First-principles data

Q: What does LAK on r2SCAN geometries give for an O atom (bonded to 2 In and 1 Zn; to 3 In and 1 Zn without the defect; 2.26 Å from the defect) at interstitial H (charge -1; as a hydroxyl; nearest metals Ga at 2.7 Å, In at 2.8 Å, In at 2.8 Å, Zn at 2.9 Å and In at 2.9 Å) in amorphous form of InGaZnO4 (remark: such values missed their lab check; a learned potential made the glass; it may ionize in a larger cell; metals trap two of the electrons, and in HSE06 such forms are almost never as stable as charge +1)?
A: The C_Q (e²qQ/h) of ¹⁷O is 4.19 MHz.